Formula & Symmetry & Functional & WF [eV] \\
\hline
(11-21) trigonal Hf3MoZn2 surface & P-3m1 & DFT (r2SCAN) & 3.67 \\